## lanthanum ferrite (LaFeO3) (Imma, #74)
r2SCAN+U results
energy offset ΔE to the next same-spin valence band: 0.04 eV

## (NH4)2RuCl6 (Fm-3m, #225)
r2SCAN+rVV10 results
conduction-band effective mass: 2.80 m₀

## Mg3Rh2ZnIn3 (P-62m, #189)
DFT-r2SCAN results
ħω_p: 4.82 eV
Fermi velocity vF (rms): 6.24 ×10⁵ m/s
resistivity–mean free path product (ρλ): 14.7 ×10⁻¹⁶ Ω m²
lowest plasma frequency ωp: 4.57 eV
maximum plasma frequency: 4.93 eV
ρλ product along the best axis: 14.4 ×10⁻¹⁶ Ω m²

## CaNi2Al9 (P6/mmm, #191)
DFT-r2SCAN results
atomic volume: 17 Å^3/atom

## Sc2PdPt3Si4 (P-4m2)
DFT-r2SCAN results
3d-projected electron count per Sc site in the occupied bands: 1.8
scandium 3d band centre (filled states only, Fermi level at zero): -2.14 eV
4d-projected electron count per Pd site in the occupied bands: 9.2
palladium 4d band centre (filled states only, Fermi level at zero): -4.26 eV
5d-projected electron count per Pt site in the occupied bands: 8.9
platinum 5d band centre (filled states only, Fermi level at zero): -4.86 eV

## ZnRuTeO6 (P42nm, #102)
DFT-r2SCAN results
B0: 206 GPa

## NiGeTe4 (P2/m, #10)
r2SCAN+rVV10 results
calculated band gap including spin-orbit coupling: 0.00 eV

## MgInSi (P21/m)
DFT-r2SCAN results
optical dielectric constant (real part, 633 nm): 3.1
ε″(633 nm): 21

## BaNiPdSn2 (I-4m2, #119)
DFT-r2SCAN results
atomic volume: 24 Å^3/atom

## Ba2ZnRhO6 (Fm-3m, #225)
DFT-r2SCAN results
paramagnetic Curie–Weiss temperature: -203 K

## Ta2Co2RuIrZn2 (P-4m2, #115)
DFT-r2SCAN results
reflectance at 450 nm: 48 %
reflectance at 550 nm: 49 %
reflectance at 633 nm: 49 %
reflectance at 650 nm: 49 %

## Pb4Sn3WO13 (R3m)
DFT-r2SCAN results
r²SCAN bandgap excluding SOC: 1.67 eV

## Pd14AgBi (P4/mmm, #123)
DFT-r2SCAN results
interband contribution to ε2 at 3 eV: 10
interband contribution to ε2 at 5 eV: 5.5

## NbW (Cmmm, #65)
DFT-r2SCAN results
modulus of rigidity (G): 76.6 GPa
elastic modulus: 208 GPa
Poisson ratio (ν): 0.36
volumetric mass density: 13.7 g/cm^3
bulk modulus: 244 GPa
A^U: 0.46

## LaRu2C2 (Fddd, #70)
DFT-r2SCAN results
ħω_p: 3.42 eV
Fermi velocity vF (rms): 3.56 ×10⁵ m/s
resistivity–mean free path product (ρλ): 16.7 ×10⁻¹⁶ Ω m²
lowest plasma frequency ωp: 2.62 eV
maximum plasma frequency: 4.15 eV
ρλ product along the best axis: 11.8 ×10⁻¹⁶ Ω m²

## Sr3ZnAl4O10 (Pca21, #29)
DFT-r2SCAN results
distance to the convex hull: 0.0 meV atom⁻¹
E_coh per atom: 5.87 eV per atom
volumetric mass density: 3.98 g/cm^3